| formula | symmetry | functional | result |
|---|---|---|---|
| Ba(OH)2·H2O | Pmc21 | r²SCAN with spin–orbit coupling | VB spin splitting 6 meV; k-linear spin-splitting coefficient of the valence band 0.12 eV Å; conduction-electron spin splitting 0.00 meV |
| Rb3Tl3HgCl8 | R-3m | r²SCAN with spin–orbit coupling | VB spin splitting 0.00 meV; k-linear spin-splitting coefficient of the valence band 0.00 eV Å; conduction-electron spin splitting 0.00 meV; linear spin-splitting coefficient of the conduction band 0.00 eV Å |
| Rb2Mg3F8 | C2/m | r²SCAN with spin–orbit coupling | VB spin splitting 0.00 meV; k-linear spin-splitting coefficient of the valence band 0.00 eV Å; conduction-electron spin splitting 0.00 meV; linear spin-splitting coefficient of the conduction band 0.00 eV Å |
| K2CaTiO4 | Pmn21 | r²SCAN with spin–orbit coupling | VB spin splitting 1 meV; conduction-electron spin splitting 0.00 meV |
| orthorhombic rubidium molybdate | Pnma | r²SCAN with spin–orbit coupling | VB spin splitting 0.00 meV; k-linear spin-splitting coefficient of the valence band 0.00 eV Å; conduction-electron spin splitting 0.00 meV; linear spin-splitting coefficient of the conduction band 0.00 eV Å |
| NaBeInF4 | P21/m | r²SCAN with spin–orbit coupling | VB spin splitting 0.00 meV; k-linear spin-splitting coefficient of the valence band 0.00 eV Å; conduction-electron spin splitting 0.00 meV; linear spin-splitting coefficient of the conduction band 0.00 eV Å |
| indium(III) phosphide | P42/mnm | r²SCAN with spin–orbit coupling | VB spin splitting 0.00 meV; k-linear spin-splitting coefficient of the valence band 0.00 eV Å; conduction-electron spin splitting 0.00 meV; linear spin-splitting coefficient of the conduction band 0.00 eV Å |
| LiBa2GaSe4 | P21/m | r²SCAN with spin–orbit coupling | VB spin splitting 0.00 meV; k-linear spin-splitting coefficient of the valence band 0.00 eV Å; conduction-electron spin splitting 0.00 meV; linear spin-splitting coefficient of the conduction band 0.00 eV Å |
| Cs2CaAg2(SCN)6·2H2O | P21/c | r²SCAN with spin–orbit coupling | VB spin splitting 0.00 meV; k-linear spin-splitting coefficient of the valence band 0.00 eV Å; conduction-electron spin splitting 0.00 meV; linear spin-splitting coefficient of the conduction band 0.00 eV Å |
| Sr3CdPtO6 | R-3c | r²SCAN with spin–orbit coupling | VB spin splitting 0.00 meV; k-linear spin-splitting coefficient of the valence band 0.00 eV Å; conduction-electron spin splitting 0.00 meV; linear spin-splitting coefficient of the conduction band 0.00 eV Å |
| gordonite (MgAl2(PO4)2(OH)2·8H2O) | - | r²SCAN with spin–orbit coupling | VB spin splitting 0.00 meV; k-linear spin-splitting coefficient of the valence band 0.00 eV Å; conduction-electron spin splitting 0.00 meV; linear spin-splitting coefficient of the conduction band 0.00 eV Å |
| LiMg2RuH7 | P63/mmc | r²SCAN with spin–orbit coupling | VB spin splitting 0.00 meV; k-linear spin-splitting coefficient of the valence band 0.00 eV Å; conduction-electron spin splitting 0.00 meV; linear spin-splitting coefficient of the conduction band 0.00 eV Å |
| CH7F5N4Zr | Pnma | r²SCAN with spin–orbit coupling | VB spin splitting 0.00 meV; k-linear spin-splitting coefficient of the valence band 0.00 eV Å; conduction-electron spin splitting 0.00 meV; linear spin-splitting coefficient of the conduction band 0.00 eV Å |
| perovskite potassium magnesium hydride | - | r²SCAN with spin–orbit coupling | VB spin splitting 0.00 meV; k-linear spin-splitting coefficient of the valence band 0.00 eV Å; conduction-electron spin splitting 0.00 meV; linear spin-splitting coefficient of the conduction band 0.00 eV Å |
| C24H32Br2N4O6 | P-1 | r²SCAN with spin–orbit coupling | VB spin splitting 0.00 meV; k-linear spin-splitting coefficient of the valence band 0.00 eV Å; conduction-electron spin splitting 0.00 meV; linear spin-splitting coefficient of the conduction band 0.00 eV Å |
| RbRhAs2O7 | P-1 | r²SCAN with spin–orbit coupling | VB spin splitting 0.00 meV; k-linear spin-splitting coefficient of the valence band 0.00 eV Å; conduction-electron spin splitting 0.00 meV; linear spin-splitting coefficient of the conduction band 0.00 eV Å |
| Y4TiSi2O9F6 | Cmcm | r²SCAN with spin–orbit coupling | VB spin splitting 0.00 meV; k-linear spin-splitting coefficient of the valence band 0.00 eV Å; conduction-electron spin splitting 0.00 meV; linear spin-splitting coefficient of the conduction band 0.00 eV Å |
| Sr2SnTe3 | Immm | r²SCAN with spin–orbit coupling | VB spin splitting 0.00 meV; k-linear spin-splitting coefficient of the valence band 0.00 eV Å; conduction-electron spin splitting 0.00 meV; linear spin-splitting coefficient of the conduction band 0.00 eV Å |
| K2NaLuP2 | Ibam | r²SCAN with spin–orbit coupling | VB spin splitting 0.00 meV; k-linear spin-splitting coefficient of the valence band 0.00 eV Å; conduction-electron spin splitting 0.00 meV; linear spin-splitting coefficient of the conduction band 0.00 eV Å |
| CsSc(CO3)2 | C2/c | r²SCAN with spin–orbit coupling | VB spin splitting 0.00 meV; k-linear spin-splitting coefficient of the valence band 0.00 eV Å; conduction-electron spin splitting 0.00 meV; linear spin-splitting coefficient of the conduction band 0.00 eV Å |
| LiAt·H2O | Pmma | r²SCAN with spin–orbit coupling | VB spin splitting 0.00 meV; k-linear spin-splitting coefficient of the valence band 0.00 eV Å; conduction-electron spin splitting 0.00 meV; linear spin-splitting coefficient of the conduction band 0.00 eV Å |
| SrCu2S2 | Fddd | r²SCAN with spin–orbit coupling | VB spin splitting 0.00 meV; k-linear spin-splitting coefficient of the valence band 0.00 eV Å; conduction-electron spin splitting 0.00 meV; linear spin-splitting coefficient of the conduction band 0.00 eV Å |
| C5H8O3 | C2/c | r²SCAN with spin–orbit coupling | VB spin splitting 0.00 meV; k-linear spin-splitting coefficient of the valence band 0.00 eV Å; conduction-electron spin splitting 0.00 meV; linear spin-splitting coefficient of the conduction band 0.00 eV Å |
| Sr3Th3UN8 | R-3m | r²SCAN with spin–orbit coupling | VB spin splitting 0.00 meV; k-linear spin-splitting coefficient of the valence band 0.00 eV Å; conduction-electron spin splitting 0.00 meV; linear spin-splitting coefficient of the conduction band 0.00 eV Å |